Relaxed structures from a DFT study of the recoil ejection of HfF3 from the surface of initially bare amorphous HfO2, then modified (added HF: 15.1 per nm²)

They can include metastable forms, forms that only their symmetry keeps from distorting, and reference structures, such as a clean host or a free molecule. Many lattices were held, and may come from another functional. Learned potentials proposed many of the starting structures, and made any amorphous part.

A slab (18 F, 24 H, 28 Hf and 59 O atoms), relaxed in r2SCAN with the first 49 atoms held:
129
Lattice="11.0452 0 0 -0.3012 10.8186 0 0 0 28.1" pbc="T T F"
H 3.936 6.808 2
O 4.147 7.473 2.655
H 0.503 1.544 3.021
H 2.618 3.776 3.006
O 1.034 0.885 3.479
O 1.971 3.436 3.627
H 6.892 8.544 3.691
O 1.544 9.102 3.869
O 9.528 8.735 4.066
Hf 3.057 7.979 4.209
H 4.377 10.627 4.22
O 2.018 6.307 4.3
O 4.565 9.685 4.311
O 6.901 8.257 4.61
Hf -0.088 9.996 4.559
O 10.165 4.413 4.75
Hf 2.333 1.742 4.914
O 4.261 1.958 4.916
Hf 1.026 4.792 4.981
H 6.879 6.044 4.958
O 9.872 0.572 5.287
O 6.962 5.309 5.578
O 7.571 2.533 5.751
Hf 8.725 8.243 5.782
O 1.72 0.124 5.932
Hf 5.617 9.168 6.042
O 1.548 3.061 6.13
Hf 8.717 4.309 6.109
O 3.958 7.954 6.117
Hf 5.618 2.347 6.356
O 9.403 6.454 6.389
O 10.53 9.066 6.431
O 5.564 0.263 6.567
Hf 8.797 1.012 6.78
O 7.66 9.826 6.836
O 0.983 5.385 6.872
O 5.046 4.194 6.951
O 6.887 7.56 6.973
O 9.74 2.813 7.215
Hf 6.206 5.764 7.69
O 1.466 8.172 7.661
Hf 0.733 10.249 7.7
Hf -0.152 6.857 7.828
Hf 0.517 3.438 7.92
O 7.726 4.499 7.956
O 4.279 2.079 8.061
O 6.846 1.814 8.203
Hf 3.387 7.977 8.179
O 5.192 9.052 8.168
O 9.915 0.164 8.251
O 0.937 1.468 8.32
O 4.175 6.141 8.41
O 2.759 10.181 8.512
Hf 5.203 0.293 8.626
O 10.405 5.101 8.731
O 9.427 8.1 8.705
Hf 4.055 3.892 8.846
Hf 7.404 8.811 8.789
O 2.093 3.918 9.173
O 6.699 6.986 9.416
Hf 7.475 3.182 9.515
O 5.864 4.344 9.584
O 0.363 9.859 9.711
O 6.546 10.487 9.667
Hf 10.68 1.074 9.922
O -0.066 3.11 10.184
O 0.415 6.979 10.185
O 3.019 8.199 10.225
O 8.725 1.579 10.254
H 6.889 6.672 10.323
O 4.305 0.383 10.429
H 4.646 6.24 10.549
Hf 2.266 10.183 10.605
Hf 10.101 8.536 10.713
O 8.176 9.101 10.693
O 3.848 2.97 10.79
Hf 10.441 5.088 10.77
F 9.125 6.671 10.843
O 1.527 1.107 10.95
F 6.367 2.052 11.021
O 8.528 4.239 10.982
Hf 1.856 3.088 11.203
O 3.975 5.902 11.171
Hf 7.875 0.116 11.422
H 7.962 4.91 11.428
O 1.37 5.045 11.535
Hf 2.093 6.921 11.467
O 9.822 10.671 11.608
H 4.417 5.363 11.881
O 1.099 8.811 11.917
F 6.851 6.115 11.973
Hf 4.575 1.506 12.059
O 6.049 0.003 12.427
H 10.266 10.807 12.469
O 3.014 10.728 12.61
F 0.533 2.899 12.799
F 10.198 5.365 12.796
F 9.846 8.101 12.758
H 5.517 9.968 12.839
H 0.993 9.018 12.859
F 8.141 1.541 12.976
F 3.048 2.534 13.038
H 2.664 0.08 13.306
F 4.993 4.895 13.261
F 5.519 8.026 13.271
F 7.988 9.835 13.325
F 2.442 7.023 13.356
H 6.688 2.123 13.598
H 10.408 3.156 13.64
O 5.741 2.399 13.658
H 8.965 2.397 13.696
H 5.679 3.375 13.731
Hf 6.299 6.342 13.889
H 0.062 5.369 13.962
F 10.739 10.211 14.062
O 9.541 3.101 14.177
H 9.023 3.946 14.162
F 7.559 4.843 14.278
H 3.018 3.971 14.461
Hf 9.297 8.973 14.598
F 7.845 7.488 14.662
H 1.516 5.149 14.944
O 0.479 5.425 14.884
O 2.787 4.632 15.135
H 3.528 5.267 15.183
H 0.265 6.328 15.229
F 10.557 7.731 15.429
F 5.165 6.214 15.455
F 8.713 9.901 16.135
